DFT results

Crystal; Case; Theory; Remark; Quadrupole coupling C_Q of ⁶⁷Zn [MHz]; Field-gradient asymmetry η
amorphous InGaZnO4 of low density (4.75 g/cm³); "Zn atom (bonded to 4 O; 3.93 Å from the defect) at an O vacancy holding two H (charge 0; as two H on metals; the missing O was bonded to 2 In and 1 Ga; nearest metals Ga at 1.9 Å, In at 2.3 Å, In at 2.3 Å, In at 3.5 Å and Zn at 4.0 Å)"; r2SCAN; "such values missed their lab check; a learned potential made the glass"; 27.9; 0.49
amorphous indium zinc oxide with an atomic In:Zn ratio of 1:3; "Zn atom (bonded to 4 O; 3.47 Å from the defect) at interstitial H (charge -1; as H on metal; nearest metals Zn at 1.6 Å, Zn at 1.9 Å, In at 2.7 Å, Zn at 2.9 Å and Zn at 2.9 Å)"; r2SCAN; "such values missed their lab check; a learned potential made the glass; usually not the lowest form at this charge; includes a lasting rearrangement of the glass"; 22.7; 0.69